Calculated properties

At the r²SCAN+rVV10 shifted to the HSE06 gap level, Fr2S3Zr [Cmcm] shows a direct absorption onset at α = 1 μm⁻¹ of 2.77 eV, a theoretical absorption edge offset above E_g of 0.01 eV, a direct absorption onset at α = 10 μm⁻¹ of 2.88 eV, a linear absorption coefficient (direct transitions, 589 nm) of 0.00 per μm and an ideal solar cell efficiency for a 0.5 μm thick absorber with direct absorption only of 7.5 %.
At the r²SCAN+rVV10 level, Cl8Li3MgTl3 [R-3m] shows a principal component of the electric field gradient at the lithium site of -0.019 ×10²¹ V/m², an EFG asymmetry (Li) of 0.91, a magnitude of e²qQ/h at the Li site of 0.018 MHz, a highest-frequency Li NQR line of 0.010 MHz, a principal component of the electric field gradient at the thallium site of -11.5 ×10²¹ V/m² and an EFG asymmetry (Tl) of 0.07.
At the DFT-r2SCAN level, CuOSSc [P2221] shows a formation enthalpy of -2.05 eV per atom.
According to DFT-r2SCAN, K2PtPuO6 [Fm-3m] has a formation enthalpy of -1.88 eV per atom.
According to r²SCAN+rVV10, CaCl5CsHg [C2/c] has a magnitude of e²qQ/h at the Ca site of 2.67 MHz and a highest-frequency Ca NQR line of 0.565 MHz.
According to r²SCAN+U, Fe2O6Sr3 [R-3c] has a spacing between the uppermost valence band and the next one of like spin of 0.00 eV.
According to r²SCAN+rVV10, RbS3 [P-1] has a hole mass along an axis tilted 13° from [111] of 1.2 mₑ, a hole mass along an axis tilted 24° from [11−1] of 6.1 mₑ and a hole mass along an axis tilted 5° from [1−11] of 9.7 mₑ.
At the DFT-r2SCAN level, Au2Y3 [P4/mbm] shows a Re(ε) at 633 nm of -9.8 and an imaginary part of the dielectric constant at a wavelength of 633 nm of 14.